{"compound": "fluorinated (-111)-oriented slab of monoclinic ZrO2 with 18.0 × 10¹⁴ fluorine atoms per cm²", "system": "reaction Zr* + NH3(g) → Zr(NH3)* at a top Zr atom (originally bonded to 6 F; already out on the surface, 6.4 Å from its lattice site), rebuilt surface structure, A_cell = 1.33 nm²", "method": "RPBE//r2SCAN+rVV10", "remark": "not checked against measurements; includes a rearrangement of the surface; the surface has many rebuilt forms, and lower ones may exist; the surface is metastable, as it has a lower form", "reaction energy of ligand uptake [eV]": 0.42}